compound	symmetry	system	theory	remark	result
AlSiO3	P-31m	at 600 K	r2SCAN	-	frequency below which heat is carried (50%) 126 cm-1; frequency below which heat is carried (90%) 355 cm-1
BaZnBi2	No. 139	holes	r²SCAN + SOC	The undoped crystal's own electrons and holes change the coefficient by 10 μV/K or more up to 10²⁰ per cm³ at 300 K, up to 10²¹ at 600 K and up to 10²¹ at 900 K, and the second set's often at heavier doping and lower temperature too. Those values, of which some even have their sign reversed, hang on the overlap, and on giving electrons and holes the same relaxation time. r2SCAN can close a real gap. HSE06 gives these bands no gap	Seebeck coefficient at 600 K (doping 1e+18 per cm³) 1 μV/K; Seebeck coefficient at 600 K (doping 1e+19 per cm³) 2 μV/K; Seebeck coefficient at 600 K (doping 1e+20 per cm³) 14 μV/K; Seebeck coefficient at 600 K (doping 1e+21 per cm³) 42 μV/K
strontium zinc oxide (SrZnO2)	No. 152	-	r2SCAN	-	largest longitudinal e 1.14 C/m²; largest longitudinal d 19.5 pC/N; largest shear d 39.0 pC/N; size of hydrostatic d 0.0 pC/N; largest longitudinal g 109 mV m/N; largest thickness coupling k2 6.0 %
RuGa2	No. 70	-	HSE06 + SOC	-	undoped conductivity over relaxation time (600 K) 0.034 ×10¹⁸ per Ω m s; undoped conductivity over relaxation time (900 K) 0.40 ×10¹⁸ per Ω m s
BaMg2Al2N4	No. 8	-	r2SCAN	-	formation energy -1.20 eV per atom
Sr2MgSbAs	No. 36	-	HSE06 + SOC	-	undoped carriers of each sign (900 K) 1.5e+16 per cm³
BiGeSbO6	P-31c	-	r2SCAN	-	highest polar longitudinal frequency 701 cm-1
Ag2ScGaSe4	No. 82	-	r²SCAN+rVV10	-	isochoric specific heat at 298 K 0.293 J/(g K)